{"formula": "sapphire (Al2O3)", "case": "oxygen-site phosphorus (P_O), charge 0, C2 symmetry, atom: the defect's P, with 4 Al as neighbours", "xc": "PBEsol at r2SCAN's lattice", "ωE (stiffest axis, all other atoms clamped) [cm⁻¹]": 585}
{"formula": "MgO", "case": "oxygen-site nitrogen neighboring oxygen-site nitrogen (N_O–N_O), charge +4, C2v symmetry, atom: the other of the defect's two N, with 1 N and 4 Mg as neighbours", "xc": "r2SCAN", "ωE (stiffest axis, all other atoms clamped) [cm⁻¹]": 1518, "Einstein-oscillator wavenumber ν̃_E for one atom vibrating along its second-stiffest axis in an otherwise rigid lattice [cm⁻¹]": 356, "ν̃_E (softest axis, all other atoms fixed) [cm⁻¹]": 226}
{"formula": "wurtzite AlN", "sg": "P63mc", "case": "C on N's site next to Ga on Al's site, charge -1, C3v symmetry, atom: the defect's C, with 3 Al and 1 Ga as neighbours", "xc": "r2SCAN", "ωE (stiffest axis, all other atoms clamped) [cm⁻¹]": 781, "Einstein-oscillator wavenumber ν̃_E for one atom vibrating along its second-stiffest axis in an otherwise rigid lattice [cm⁻¹]": 779, "ν̃_E (softest axis, all other atoms fixed) [cm⁻¹]": 725}
{"formula": "GaAs", "case": "antisite gallium on the arsenic sublattice neighboring arsenic-site sulfur (Ga_As–S_As), charge -1, Cs symmetry, atom: the defect's S, with 4 Ga as neighbours", "xc": "PBEsol at r2SCAN's lattice", "Einstein frequency along the stiffest axis (all other atoms fixed, 64-site supercell, single k-point) [cm⁻¹]": 246}
{"formula": "2H-WSe2", "sg": "P6_3/mmc, hexagonal", "case": "selenium-site chlorine neighboring selenium-site phosphorus (Cl_Se–P_Se), 2H polytype, at the measured lattice, charge 0, C3v symmetry, atom: the defect's Cl, with 3 W as neighbours", "xc": "r2SCAN", "ωE (stiffest axis, all other atoms clamped) [cm⁻¹]": 282, "Einstein-oscillator wavenumber ν̃_E for one atom vibrating along its second-stiffest axis in an otherwise rigid lattice [cm⁻¹]": 267, "ν̃_E (softest axis, all other atoms fixed) [cm⁻¹]": 264}
{"formula": "Ge", "case": "nitrogen on a lattice site neighboring interstitial oxygen (N_Ge–O_i), at the measured lattice, charge +1, Cs symmetry, atom: the defect's N, with 4 Ge as neighbours", "xc": "r2SCAN", "ωE (stiffest axis, all other atoms clamped) [cm⁻¹]": 507, "Einstein-oscillator wavenumber ν̃_E for one atom vibrating along its second-stiffest axis in an otherwise rigid lattice [cm⁻¹]": 388, "ν̃_E (softest axis, all other atoms fixed) [cm⁻¹]": 348}
{"formula": "beta-Ga2O3", "sg": "C2/m", "case": "Cl on O's site, charge +1, at a 3-fold site of O, Cs symmetry, atom: the defect's Cl, with 3 Ga and 2 O as neighbours", "xc": "HSE06 at r2SCAN's lattice", "ωE (stiffest axis, all other atoms clamped) [cm⁻¹]": 340}
{"formula": "Si", "case": "gold on a lattice site neighboring interstitial lithium (Au_Si–Li_i), charge -2, C3v symmetry, atom: the defect's Li, with 1 Au and 9 Si as neighbours", "xc": "HSE06 at r2SCAN's lattice", "Einstein frequency along the stiffest axis (all other atoms fixed, 64-site supercell, single k-point) [cm⁻¹]": 478}
{"formula": "GaN", "case": "gallium-site magnesium neighboring gallium-site manganese (Mg_Ga–Mn_Ga), charge -1, Cs symmetry, atom: the defect's Mg, with 4 N as neighbours", "xc": "r2SCAN", "ωE (stiffest axis, all other atoms clamped) [cm⁻¹]": 405, "Einstein-oscillator wavenumber ν̃_E for one atom vibrating along its second-stiffest axis in an otherwise rigid lattice [cm⁻¹]": 385, "ν̃_E (softest axis, all other atoms fixed) [cm⁻¹]": 369}
{"formula": "4H-SiC", "sg": "P63mc", "case": "Mg on Si's site next to a vacancy of C, 4H polytype, charge -1, Cs symmetry, atom: the defect's Mg, with 3 C as neighbours", "xc": "r2SCAN", "ωE (stiffest axis, all other atoms clamped) [cm⁻¹]": 393, "Einstein-oscillator wavenumber ν̃_E for one atom vibrating along its second-stiffest axis in an otherwise rigid lattice [cm⁻¹]": 364, "ν̃_E (softest axis, all other atoms fixed) [cm⁻¹]": 269}
{"formula": "Si2N2O", "sg": "Cmc21", "case": "Al on Si's site next to F on O's site, charge 0, C1 symmetry, atom: the defect's Al, with 3 N and 1 F as neighbours", "xc": "r2SCAN", "ωE (stiffest axis, all other atoms clamped) [cm⁻¹]": 584, "Einstein-oscillator wavenumber ν̃_E for one atom vibrating along its second-stiffest axis in an otherwise rigid lattice [cm⁻¹]": 561, "ν̃_E (softest axis, all other atoms fixed) [cm⁻¹]": 400}
{"formula": "cubic Y2O3", "sg": "Ia-3", "case": "N on O's site next to Si on Y's site, charge 0, C1 symmetry, atom: the defect's Si, with 3 O and 1 N as neighbours", "xc": "r2SCAN", "ωE (stiffest axis, all other atoms clamped) [cm⁻¹]": 570, "Einstein-oscillator wavenumber ν̃_E for one atom vibrating along its second-stiffest axis in an otherwise rigid lattice [cm⁻¹]": 519, "ν̃_E (softest axis, all other atoms fixed) [cm⁻¹]": 510}